CsTl₂Mn₃Cl₉ in R3̄m
functional: r2SCAN+U+rVV10
energy separation to the next valence band of the same spin: 0.00 eV

RbSrUBr₆ in P3̄1c
functional: r2SCAN+U
energy separation to the next valence band of the same spin: 0.00 eV
magnitude of the VBM offset between spin channels: 2.54 eV